Computed values

Formula, Space group, Case, Method, Remark, Result
CrAlF6, "R-3, no. 148", "(11-20) surface, 5.0 Å film", PBEsol+SOC, -, "largest spin moment on one atom 2.749 μB; largest orbital moment on one atom, in size 0.035 μB"
RuCoNi, "I4mm, no. 107", "(110) surface, 10.8 Å film", DFT-HSE06, doubtful, net moment 1.62 μB per atom
VGeSb, -, "(100) film, about 7 Å thick (on the ordered crystal's own axes), with Ta for the outermost V", DFT-HSE06, -, work function 4.30 eV
Sc3Hf2ZrRu3Ir3, "Imm2, no. 44", -, PET-OMat-S (machine-learned potential), -, transverse speed of sound in a polycrystal 2.681 km/s; elastic Debye temperature 346.1 K